Simulation summary

We ran r²SCAN+rVV10 on a neutral Pb vacancy (site 3 of 7) in Pb7SSe4Te2 (I4mm) (28-atom cell, from the pure elements) and found that its defect formation energy is 1.87 eV. When a neutral tellurium antisite on the rhodium site (Te(Rh)) in KRhTe2 (R-3m) (28-site supercell, all Δμ = 0 relative to the elemental phases) is calculated with r2SCAN, the defect formation energy is 2.34 eV. We ran LDA on a neutral vacancy on the nickel sublattice (v(Ni)) in VNi2Zn (P4/mmm) (32-site supercell, all Δμ = 0 relative to the elemental phases) (remark: doubtful: it includes the strain energy of another functional's geometry) and found that its defect formation energy is 2.27 eV. We ran r²SCAN+SOC on a neutral vacancy on the copper sublattice (V(Cu)) (next to 5 Cu and 7 Pt) in Pt2Cu (P3m1) (36-site supercell, μ_Pt at the Pt-rich limit) (remark: doubtful: it includes the strain energy of another functional's geometry) and found that its defect formation energy is 0.84 eV.